Li2CdPb (Fm-3m), Cd-site Hg, 1 of 8 replaced by r2SCAN → substitution energy -0.19 eV
vacancy-ordered double perovskite Rb2TiCl6, Ti-site Sb, 1 of 4 replaced by PBE → substitution energy 4.30 eV
Mg6AlSn (P-6m2), Cd substituting for Mg (site 2 of 2), 1 in 18 by LDA (remark: doubtful: it includes the strain energy of another functional's geometry) → substitution energy 0.05 eV
ordered Ge1.5Si1.5N4 (P-6), N-site C (next to 3 Si), 1 of 16 replaced by LDA (remark: doubtful: it includes the strain energy of another functional's geometry) → substitution energy 4.30 eV